DFT results

Crystal, Symmetry, System, Functional, Remark, Result, measured
TlLi5O4, "P4_2/nmc, no. 137", "Cl_O, 8g site at (0.25, 0.64, 0.02), under growth conditions most favorable to the defect", r2SCAN with HSE06 band edges, further charges may be stable, ΔEf(q = +1) with the Fermi energy at the VBM -1.07 eV, -
wurtzite GaP, P63mc, "(11-20) surface, ending in GaP over GaP, from the bulk band edges", HSE, -, electron affinity (EA) 3.40 eV, "GaP (zincblende, F-43m): electron affinity 3.8 eV (298 K)"
(011)-oriented ZnBi2F12 surface, "P-1, no. 2", "F-terminated, with F and F beneath", r2SCAN+rVV10, -, occupied surface-state energy relative to the VBM 0.40 eV; average surface stress (fxx + fyy)/2 (positive in tension) 0.3 N/m, -
(20-1)-oriented FeMn2 surface, "C2/c, no. 15", "Mn-terminated, with Fe, Mn and Mn beneath", r²SCAN, -, outward displacement of the outermost Mn atoms relative to the slab centre 0.03 Å, -
β-silicon nitride, -, Ge_Si-O_N complex, HSE, the host may rearrange around Ge_Si–O_N(-3); some electrons of Ge_Si–O_N(-3) may be the host's own, total magnetic moment in charge state -3 0 μ_B, -
(100)-oriented SmSF surface, "P4/nmm, no. 129", "terminated by a half-occupied layer of SmSF, with SmSF beneath, from the bulk band edges", r²SCAN, 4f levels left out, electron affinity (EA) 4.04 eV, -
Nd2Co3Al9, Cmcm, "neutral Al vacancy, site 16h at 0.17 0.17 0.57, Al-rich", r²SCAN, -, defect formation enthalpy ΔHf 2.58 eV, -
(110)-oriented Zn2IrSc3 surface, "Cmmm, no. 65", "terminated by a half-occupied layer of Sc, with Zn, Sc and Ir beneath", r²SCAN, -, specific surface energy 1.53 J/m², -
(01-12)-oriented Ba4O3 surface, "R-3m, no. 166", "Ba-terminated, with a half-occupied layer of O, Ba and O beneath", r2SCAN+rVV10, -, specific surface energy 0.62 J/m², -
yttrium scandate (YScO3), "P6_3cm, no. 185", "Zr_Sc, at the defect's most favorable μ limit", r2SCAN with HSE06 band edges, -, ΔEf(q = +1) with the Fermi energy at the VBM -3.75 eV; ΔEf(q = 0) with the Fermi energy at the VBM 0.29 eV; ΔEf(q = -1) with the Fermi energy at the VBM 4.84 eV, -
ferrous sulfate (FeSO4), "Pnma, no. 62", "(110)-oriented surface, O-terminated, with O beneath, from the bulk band edges", HSE, -, electron affinity (EA) 3.14 eV, -
potassium hexafluorogermanate (K2GeF6), "P-3m1, no. 164", Ba_K, r2SCAN with HSE06 band edges, -, number of singly occupied orbitals in the +1 charge state 0.00; number of singly occupied orbitals in the 0 charge state 1; number of singly occupied orbitals in the -1 charge state 0.00, -
rock-salt calcium oxide, -, "V_Ca, at the defect's most favorable μ limit", r2SCAN with HSE06 band edges, -, ΔEf(q = +2) with the Fermi energy at the VBM 4.14 eV; ΔEf(q = +1) with the Fermi energy at the VBM 4.24 eV; ΔEf(q = -1) with the Fermi energy at the VBM 4.59 eV; ΔEf(q = -2) with the Fermi energy at the VBM 6.03 eV, -
(100)-oriented In5RhDy surface, "P4/mmm, no. 123", "terminated by a half-occupied layer of In, with DyRhIn2 beneath", r²SCAN, -, specific surface energy 1.01 J/m², -
(10-10)-oriented PdSrP surface, "P6_3/mmc, no. 194", "terminated by P (out of PdP), with Pd (out of PdP) and 2 Sr beneath", r²SCAN, -, electron work function 4.77 eV, -
(110)-oriented clinopyroxene magnesium metagermanate surface, "C2/c, no. 15", "O-terminated, with Mg beneath", r²SCAN, -, occupied surface-state energy relative to the VBM 0.12 eV; average surface stress (fxx + fyy)/2 (positive in tension) 1.0 N/m, -
(100)-oriented Ga3Co4Ta surface, "I4/mmm, no. 139", "Ga3Co4Ta-terminated, with Ga3Co4Ta beneath", r²SCAN, -, average surface stress (fxx + fyy)/2 (positive in tension) 3.3 N/m, -
(110)-oriented Zn4ZrSc5 surface, "P4/mmm, no. 123", "Zn4ZrSc5-terminated, with Zn4ZrSc5 beneath", r²SCAN, -, electron work function 3.74 eV, -
bismuth triiodide (BiI3), "P-31m, no. 162", "H_i, at the defect's most favorable μ limit", r2SCAN+rVV10 with HSE06 band edges, -, ΔEf(q = +1) with the Fermi energy at the VBM 0.08 eV; ΔEf(q = -1) with the Fermi energy at the VBM 3.92 eV, -
Sc2SeS2, "Immm, no. 71", Se_i, r2SCAN with HSE06 band edges, further charges may be stable, "ZPL energy for electron capture by the +3 charge state 1.84 eV; dFC (electron capture, initial charge state +3) 0.40 eV; average phonon energy for electron capture in charge state +3 29 meV; lower bound on the electron–phonon coupling strength (Huang–Rhys S) for electron capture at defect charge +3 13.9; classical barrier for electron capture by multiphonon emission at a center of charge +3 1.29 eV; emission peak energy for radiative electron capture in charge state +3 1.44 eV", -
CsCa(N3)3·H2O, "P-1, no. 2", "F_O, in equilibrium with the host's decomposition products", r2SCAN with HSE06 band edges, -, defect formation energy at mid-gap 1.61 eV, -
AgLa3SiS7, "P6_3, no. 173", "Co_La, at the defect's most favorable μ limit", r2SCAN with HSE06 band edges, further charges may be stable, ΔEf(q = +2) with the Fermi energy at the VBM 1.85 eV; ΔEf(q = +1) with the Fermi energy at the VBM 2.22 eV; ΔEf(q = 0) with the Fermi energy at the VBM 2.86 eV; ΔEf(q = -1) with the Fermi energy at the VBM 3.31 eV; ΔEf(q = -2) with the Fermi energy at the VBM 5.33 eV; ΔEf(q = -3) with the Fermi energy at the VBM 8.79 eV, -
hexagonal lanthanum oxide, -, Al_La-N_O complex, r²SCAN, N_O(+4) may not be converged, pair binding energy for Al_La^{0} + N_O^{4+} → (Al_La–N_O)^{4+} (positive = bound) 1.39 eV, -
NbN, Fm-3m, dilute C solute on N's site, r²SCAN, -, ΔH_soln (at solute saturation) -0.32 eV; ΔV on adding the solute 1.3 Å³ per solute atom, -